First-principles data

Q: What does GGA-PBE give for a film, in (001) orientation, of Rh (about 12 Å thick)?
A: The density of states within about 0.2 eV of the Fermi level is 1.530 states/eV per atom.

Task: estimate the GGA-PBE result for Nb substituting for Hf in C15 HfZn2 in Fd-3m (1 in 8) (remark: doubtful: it includes the strain energy of another functional's geometry).
Answer: substitution energy 0.32 eV

Q: What does r²SCAN give for monoclinic Sn4GeCSi10 in Cm (remark: doubtful: it includes the strain energy of another functional's geometry)?
A: The formation energy is 0.30 eV per atom.

Q: What does EAM (force field) give for the (110) surface plane of cubic TaWMo2 in Fm-3m (4.5 Å film)?
A: The surface energy is 2.27 J/m².

Q: What does AM05 give for a neutral gallium vacancy in trigonal GaAlInN3 in P3m1 (24-atom cell, from the pure elements) (remark: doubtful: it includes the strain energy of another functional's geometry)?
A: The formation energy is 5.09 eV.

Task: estimate the GGA-PBEsol result for orthorhombic Li3Bi in Immm.
Answer: volume 18.3 Å³ per atom

Q: What does LDA give for Ge substituting for Sc in ScGa2AlN4 in P-42m (1 in 4)?
A: The substitution energy is 3.71 eV.

Task: estimate the LDA result for the (010) surface plane of monoclinic TiPdSi2 in P2_1/m (7.0 Å film).
Answer: density of states within about 0.2 eV of the Fermi level 0.642 states/eV per atom

Task: estimate the HSE06 result for the (11-20) surface plane of trigonal SnGe2Se3 in P3m1 (4.0 Å film).
Answer: calculated band gap 1.55 eV

Q: What does GGA-PBE give for the (100) surface plane of orthorhombic GaAl in Aem2 (13.7 Å film)?
A: The surface energy is 0.66 J/m².

Task: estimate the GGA-PBEsol result for yttrium replacing hafnium (4-fold site) in tetragonal Hf3Ge2 in P4/mbm (1 in 18).
Answer: density of states within about 0.4 eV of the Fermi level 0.653 states/eV per atom

Task: estimate the PBE+D3(BJ) result for a 2D slab of orthorhombic MoReS4 in Pmma (3 layers).
Answer: density of states within about 0.2 eV of the Fermi level 0.470 states/eV per atom

Q: What does PBE+D3(BJ) give for a 2D slab of monoclinic ZrSnSe2S2 in P2/m (1 layer)?
A: The density of states within about 0.2 eV of the Fermi level is 0.182 states/eV per atom.

Task: estimate the PBE+D3(BJ) result for a sheet of InGaSe2 in P-3m1 (1 layer).
Answer: cleavage energy 0.30 J/m²

Q: What does HSE06@PBE give for the (010) surface of SnGe2SeTe2 in Cm (4.2 Å film)?
A: The electron affinity is 3.78 eV.

Task: estimate the r²SCAN result for Ga2AlInO6 in R3 (remark: doubtful: it includes the strain energy of another functional's geometry).
Answer: energy of mixing from GaAlO3 and GaInO3 in the R-3 structure 29.86 meV/atom

Task: estimate the MACE-MPA-0 (machine-learned potential) result for neutral antisite silicon on the molybdenum sublattice in cubic MoCoSi in F-43m (24-atom cell, from the pure elements).
Answer: formation energy -0.12 eV

Q: What does GGA-PBEsol give for monoclinic Ta3NbO10 in Pm?
A: The calculated widest gap near the Fermi level is 1.931 eV and the calculated gap between filled and empty levels is 1.931 eV.

Task: estimate the GGA-PBEsol result for niobium replacing titanium (site 1 of 2) in orthorhombic Ti4Si3Ge in Pmmm (6.25% Nb).
Answer: density of states within about 0.4 eV of the Fermi level 0.617 states/eV per atom

Task: estimate the SCAN result for the (11-20) surface of Al2AsSb in R3m (8.4 Å film).
Answer: calculated smallest direct gap 1.448 eV

Q: What does HSE06 give for the (010) surface plane of orthorhombic Al5PAs3Sb in Imm2 (8.2 Å film)?
A: The calculated smallest direct gap is 1.873 eV.

Q: What does GGA-PBEsol give for the (11-20) surface of FeCo2 in P-3m1 (6.2 Å film)?
A: The magnetic moment is 2.07 μB per atom.

Task: estimate the LDA result for VW in Cmmm (remark: doubtful: it includes the strain energy of another functional's geometry).
Answer: formation energy -0.07 eV per atom

Q: What does GGA-PBE give for the (10-11) surface plane of rh-In2O3 (4.6 Å film)?
A: The surface energy is 1.03 J/m².